Simulation summary

| crystal | symmetry | theory | electrons per atom (filled shells, In 5s) | band centre from the valence band top (filled shells, In 5s) [eV] | electrons per atom (filled shells, In 5p) | band centre from the valence band top (filled shells, In 5p) [eV] | electrons per atom (filled shells, Cr 3d) | band centre from the valence band top (filled shells, Cr 3d) [eV] |
|---|---|---|---|---|---|---|---|---|
| MgInCrO4 | P4122 | r2SCAN+U | 0.5 | -5.26 | 0.7 | -3.85 | 4.1 | -1.81 |